First-principles data

With HISS, we obtain for a Si_C center (site 3 of 3) in Ti4Cr2C3N3 (space group P3m1) (sublattice concentration 1/12) a net spin magnetic moment per cell of 15.31 μ_B and a maximum spin magnetic moment on a single atom of 2.672 μ_B.

With HSE06, we obtain for a neutral Ti_Mo center in Ti2MoAu (space group P4/mmm) (calculated in a cell of 32 atoms) a density of states N(E) averaged over approximately E_F ± 0.4 eV of 0.690 states/eV per atom.

With HSE12s, we obtain for a neutral Hf-on-Rh antisite in HfRh2Ga (space group P4/mmm) (32-atom cell) a density of states N(E) averaged over approximately E_F ± 0.4 eV of 0.342 states/eV per atom.

With r²SCAN, we obtain for a neutral O interstitial in NbRhP (space group Pnma) (24-atom cell) a density of states N(E) averaged over approximately E_F ± 0.4 eV of 0.517 states/eV per atom.

Calculations on SnSiO4(010) surface (space group Cmmm) (9.7 Å thick film) with r²SCAN yield a calculated E_g (direct) of 2.024 eV.

With r2SCAN-L, we obtain for an Al_Si center in Ta2MoSi2 (space group P4/mbm) (sublattice concentration 1/12) (remark: doubtful: it includes the strain energy of another functional's geometry) a substitution energy of 0.55 eV.

With r²SCAN, we obtain for LaLuCu2O6 (space group R32) a D_calc of 8.101 g/cm3, an average nearest-neighbor distance ⟨d_NN⟩ of 2.018 angstrom, a lattice parameter along the a axis of 5.448 angstrom, a unit cell dimension c of 12.85 angstrom, a mean nearest-neighbour (NN) distance of lanthanum for a coordination number of 9 of 2.603 angstrom and a mean nearest-neighbour (NN) distance of lutetium for a coordination number of 9 of 2.522 angstrom.

With MACE-MPA-0+D3(BJ) (machine-learned potential), we obtain for a Ge_Cd center in cadmium cyanamide (CdCN2) (space group R-3m) (sublattice concentration 1/16) a substitution energy of 0.30 eV.

Calculations on the (100) surface of Mg2Cd3Te5 (space group Imm2) (9.2 Å film) with PBEsol yield a surface energy σ of 0.30 J/m^2.

Calculations on SrMgAu2Ga2(10-10) surface (space group P-3m1) (7.7 Å thick film) with LDA (remark: doubtful) yield a density of states N(E) averaged over approximately E_F ± 0.2 eV of 0.562 states/eV per atom.

Calculations on neutral antisite Au on the Te sublattice in Au$_2$AgAlTe$_4$ (space group I$\bar{4}$2m, No. 121) (32-atom simulation cell) with HSE06 yield a density of states N(E) averaged over approximately E_F ± 0.4 eV of 0.463 states/eV per atom.

Calculations on Pt2BiSbAs2 (space group P21) with SevenNet-l3i5 (machine-learned potential) yield a formation enthalpy of -0.40 eV atom⁻¹.

With r²SCAN, we obtain for a film with its surfaces parallel to the (110) planes of Y5PdTe4 (thickness ≈ 13 Å, indices referred to the ordered cell, Se substituted for the outermost Te) a density of states N(E) averaged over approximately E_F ± 0.2 eV of 0.778 states/eV per atom.

With HSE06, we obtain for a film with its surfaces parallel to the (10-10) planes of MgNi2In (thickness ≈ 11 Å, indices referred to the ordered cell, Ga substituted for the outermost In) a density of states N(E) averaged over approximately E_F ± 0.2 eV of 0.485 states/eV per atom.

Calculations on a Sb_Sn center (next to 6 S) in Sn3PtS7Se (space group Cm) (sublattice concentration 1/6) with PBEsol (remark: doubtful: the moment doesn't fit the electron count, so bands are partly filled on this k-mesh) yield a net spin magnetic moment per cell of 0.628 μ_B and a maximum spin magnetic moment on a single atom of 0.084 μ_B.

With MS0, we obtain for a neutral Vac_V center in V3Ag2SbS6 (space group P-62m) (calculated in a cell of 36 atoms) a density of states N(E) averaged over approximately E_F ± 0.4 eV of 0.459 states/eV per atom.